## (100)-oriented silicon with 10.2 × 10¹⁴ chlorine atoms/cm² added to its bare p(2×2) asymmetric-dimer surface, one impact of a neutral 25 eV Kr atom, θi = 0°, b = 1.55 Å from Cl at −0.7 Å and 1.81 Å from Cl at −1.9 Å relative to the top, T_slab = 0 K, depth positive below the host's top atom and negative above
r²SCAN molecular dynamics results
remark: one trajectory, not a mean
potential energy change at 558.6 fs: 8.40 eV